Compound & Space group & System & Functional & Remark & Result \\
\hline
zirconium silicate & I4_1/amd & Nb at the Si position (Nb_Si) & DD-RSH-CAM & less sure for a partly filled d or f shell; this method missed its lab check & (+1/0) defect level above the top of the valence band 5.61 eV; (+1/0) defect level below the bottom of the conduction band 2.37 eV; (0/−1) defect level above the top of the valence band 6.44 eV; (0/−1) defect level below the bottom of the conduction band 1.54 eV \\
IGZO & P2/m & Ga on the Zn site complexed with a Zn-site vacancy (Ga_Zn–V_Zn), Ga and Zn ordered in rows, charge 0, spin 1/2, about Cs symmetry, nucleus: Ga with 5 O at 1.88 to 2.05 Å, part of the defect, 4.85 Å from the atom with the most spin & HSE & this charge is never the stable one; the isotropic part lacks core polarization & gallium-69 hyperfine parameter along the principal axis of weakest coupling -1.62 MHz; middle principal value of A(⁶⁹Ga) by magnitude -2.13 MHz; principal value of A(⁶⁹Ga) with the greatest magnitude -2.16 MHz \\